Ca2MgS3 (Immm), (001) surface, 11.6 Å film; HISS; calculated band gap: 3.7 eV
Ba2CaB2S6 (C2/m), (100) surface, 14.9 Å film; MS-PBEl; ionization energy: 4.3 eV
WCrB2 (I41md), (100) surface, 7.5 Å film; SevenNet-l3i5 (machine-learned potential); surface energy: 3.4 J/m²
YMn2Ge2 (I4/mmm), neutral Ge interstitial, 25-atom cell, from the pure elements; PET-OMat-S (machine-learned potential); formation energy: 3.4 eV
PtIn2 (I4/mcm), (101) surface, 10.6 Å film; HSEsol+SOC; calculated band gap: 0.0 eV
PtSSe, two-dimensional crystal; mBEEF (remark: doubtful); electron affinity: 5.0 eV
Ag₅Zn₃La₂ (C2); SOGGA; density of states within about 0.4 eV of the Fermi level: 0.622 states/eV per atom
Bi₂SrO₆ (P3̄1m), point defect Ba_{Sr}, 1 of 6 replaced; GAM (remark: doubtful: it includes the strain energy of another functional's geometry); substitution energy: 0.0 eV
TiInTlF₆ (Cm); HSE06; calculated band gap: 4.1 eV
Ga₄CoBa (Pmma), point defect Ni_{Co}, 1 of 4 replaced; HSE06; density of states within about 0.4 eV of the Fermi level: 0.314 states/eV per atom
beta-Ge3N4 (P63/m), Ni substituting for Ge, 16.7% Ni; LDA (remark: doubtful: the moment doesn't fit the electron count, so bands are partly filled on this k-mesh); net spin moment of the cell: 1.25 μB; largest spin moment on one atom: 0.595 μB
LaFeAl4 (Pmma); HSE06; calculated band gap: 0.0 eV
AlGaPdRu (F4̄3m), point defect Ni_{Al}, dopant: Ni, 12.5%; r²SCAN; density of states within about 0.4 eV of the Fermi level: 0.387 states/eV per atom
PdMn₂Sc₃Ge₃ (Amm2); HSE06 (remark: not the ground state); density of states within about 0.2 eV of the Fermi level: 0.240 states/eV per atom; spin polarisation near the Fermi level: 26.13 %; largest spin moment on one atom: 3.881 μB
Co₆HfAs₄ (P6̄m2), neutral point defect V_{As} (9-fold site), 33-atom simulation cell, with respect to the elemental phases; r²SCAN (remark: doubtful: it includes the strain energy of another functional's geometry); formation energy: 2.2 eV
K3NaH4S4 (P1); PET-OMAD-S (machine-learned potential); formation energy: -0.7 eV per atom
Al₂Au₁₀Sr (P1̄), point defect Pt_{Au} (next to 2 Al, 7 Au and 1 Sr), 1 of 20 replaced; MGGAC; density of states within about 0.4 eV of the Fermi level: 0.253 states/eV per atom
Mo₂Si₃C₅ (Cm); LDA; density of states within about 0.4 eV of the Fermi level: 0.356 states/eV per atom
Pt2Al3 (P-3m1), Sn substituting for Al (11-fold site), 1 in 27; r²SCAN; lattice constant a: 4.229 Å; lattice constant c: 5.200 Å; mean distance from the doped site to its 11 nearest neighbours: 2.886 Å; change in volume per atom: 1.044 %
Sn₃Sc₄ (I4̄3d); PBEsol (remark: doubtful: the average over energy may be far from the value at the Fermi level itself, and can even change the other way); density of states within about 0.4 eV of the Fermi level: 0.668 states/eV per atom
FeCoPt4Ni2 (I4/mmm), (100) surface, 3.8 Å film; r²SCAN; density of states within about 0.2 eV of the Fermi level: 1.062 states/eV per atom; spin polarisation near the Fermi level: -66.90 %; largest spin moment on one atom: 3.405 μB
SnTaHfS₆ (P3m1), neutral point defect V_{Ta}, periodic cell with 36 atoms; rVV10; density of states within about 0.4 eV of the Fermi level: 0.221 states/eV per atom
AuTi₆As₂ (P31m), neutral point defect Cᵢ, 27-atom simulation cell, with respect to the elemental phases; optB88-vdW (remark: doubtful: it includes the strain energy of another functional's geometry); formation energy: 0.7 eV
MnNi5 (Cmmm), (010) surface, 5.2 Å film; HSE06 (remark: doubtful); work function: 4.0 eV